Computed values

With r2SCAN, we obtain for neutral V_Hf in HfTi2N3 [I4/mmm] (30-atom cell) a N(E) within ~0.4 eV of E_F of 0.319 states/eV per atom.
With r2SCAN, we obtain for MnFeTi2O6 [R3] a N(E) within ~0.4 eV of E_F of 0.234 states/eV per atom, a near-E_F spin polarization of 76.32 % and a maximum local spin moment of 3.806 μ_B.
Calculations on Ru2Pt [Immm] with WC yield a N(E) within ~0.4 eV of E_F of 0.949 states/eV per atom.
Calculations on Co2Ni3Al5 [Cmmm] with PBEsol yield a N(E) within ~0.4 eV of E_F of 0.501 states/eV per atom.
With r2SCAN, we obtain for LiPt6Zn [P4/mmm] a N(E) within ~0.4 eV of E_F of 0.649 states/eV per atom.
Calculations on Zr_Sc in B2 ScRu [Pm-3m] (12.5% Zr) with r2SCAN (remark: doubtful) yield a N(E) within ~0.4 eV of E_F of 0.717 states/eV per atom.
Calculations on neutral V_B (site 1 of 4) in WCrB8 [C2/m] (30-atom cell) with PBE yield a N(E) within ~0.4 eV of E_F of 0.260 states/eV per atom.
Calculations on neutral Sn_Hf in Hf2CSn MAX phase (32-atom cell) with PBEsol yield a N(E) within ~0.4 eV of E_F of 0.325 states/eV per atom.
With PBE, we obtain for neutral V_Hf (site 1 of 2) in a sheet of Hf2Te3S3 (32-atom cell) a N(E) within ~0.4 eV of E_F of 0.161 states/eV per atom.
With optB88-vdW, we obtain for neutral V_Se (site 4 of 5) in HfTi4Se10 [P-3m1] (45-atom cell) a N(E) within ~0.4 eV of E_F of 0.369 states/eV per atom.
Calculations on NbW3Se8 [Pmm2] with rev-vdW-DF2 yield a N(E) within ~0.4 eV of E_F of 0.313 states/eV per atom.
Calculations on Hg_Cu in CaCuP [P63/mmc] (1 in 8) with vdW-DF2 yield a N(E) within ~0.4 eV of E_F of 0.285 states/eV per atom.
With PBEsol, we obtain for Zn_Co in CoPdNi [P-3m1] (12.5% Zn) a N(E) within ~0.4 eV of E_F of 1.277 states/eV per atom, a near-E_F spin polarization of -65.60 %, a net spin magnetic moment per cell of 19.23 μ_B and a maximum local spin moment of 1.799 μ_B.
With PBE, we obtain for Sb_Si in CrB-type CaSi [Cmcm] (25% Sb) (remark: doubtful: the average over energy may be far from the value at the Fermi level itself, and can even change the other way) a N(E) within ~0.4 eV of E_F of 0.470 states/eV per atom.
With PBEsol, we obtain for Se substituting for B in NaPt3B [P6/mmm] (25% Se) a N(E) within ~0.4 eV of E_F of 0.339 states/eV per atom.
With PBEsol, we obtain for neutral V_Ta in TaNb3N4 [Pmm2] (32-atom cell) a N(E) within ~0.4 eV of E_F of 0.259 states/eV per atom.
Calculations on CsGaRe2O6 [P4/mmm] with WC (remark: doubtful) yield a N(E) within ~0.4 eV of E_F of 0.505 states/eV per atom, a near-E_F spin polarization of -5.88 % and a maximum local spin moment of 0.103 μ_B.
With PBE, we obtain for Cu_Ta in cubic Laves phase Be2Ta (1 in 8) a N(E) within ~0.4 eV of E_F of 0.545 states/eV per atom.
Calculations on NbMo3Se8 [Imm2] with PBE+D3(BJ) (remark: doubtful: the average over energy may be far from the value at the Fermi level itself, and can even change the other way) yield a N(E) within ~0.4 eV of E_F of 0.280 states/eV per atom.
Calculations on a neutral As vacancy in As [Cmce] (24-atom cell) with r2SCAN yield a N(E) within ~0.4 eV of E_F of 0.195 states/eV per atom.
Calculations on Cu3Au-type La3In with LDA yield a N(E) within ~0.4 eV of E_F of 1.198 states/eV per atom.
With rev-vdW-DF2, we obtain for InGaTe2 [Pm] (remark: doubtful) a N(E) within ~0.4 eV of E_F of 0.427 states/eV per atom.
With PBEsol, we obtain for TaW2 [Fmmm] (under -1.2% of biaxial strain in the (001) plane ({110} on the underlying cubic axes)) a N(E) within ~0.4 eV of E_F of 0.490 states/eV per atom.
With RPBE, we obtain for Te_S in cubic PdS2 (1 in 16) a N(E) within ~0.4 eV of E_F of 0.578 states/eV per atom.
With LDA, we obtain for Zr substituting for Ti (6-fold site) in Ti3C2Ge [P63/mmc] (1 in 24) a N(E) within ~0.4 eV of E_F of 0.304 states/eV per atom.
With LDA, we obtain for O substituting for N in Zr2N [P42/mnm] (1 in 8) a N(E) within ~0.4 eV of E_F of 0.520 states/eV per atom.
With PBEsol, we obtain for Fe_Ir in rutile IrO2 (1 in 8) a N(E) within ~0.4 eV of E_F of 0.480 states/eV per atom, a near-E_F spin polarization of -3.56 %, a net spin magnetic moment per cell of 0.966 μ_B and a maximum local spin moment of 0.907 μ_B.
Calculations on neutral Si_Mo in MoSi2 [Fmmm] (under +0.75% of biaxial strain in the (110) plane, 27-atom cell) with AM05 yield a N(E) within ~0.4 eV of E_F of 0.267 states/eV per atom.
With LDA, we obtain for MnS [I4/mmm] a N(E) within ~0.4 eV of E_F of 0.758 states/eV per atom, a near-E_F spin polarization of -26.93 % and a maximum local spin moment of 3.609 μ_B. In experiments on MnS (α, Fm-3m), the ordered moment is 5 μB (for Mn, 4.2 K).
Calculations on a two-dimensional structure of TiBr3 with PBEsol (remark: doubtful) yield a N(E) within ~0.4 eV of E_F of 0.763 states/eV per atom and a near-E_F spin polarization of 97.11 %.
With LDA, we obtain for an alpha-MoB(110) slab (5.5 Å film) a N(E) within ~0.4 eV of E_F of 0.546 states/eV per atom.
Calculations on Pd_Ag in AgAl3 [Cmmm] (1 in 8) with PBEsol yield a N(E) within ~0.4 eV of E_F of 0.367 states/eV per atom.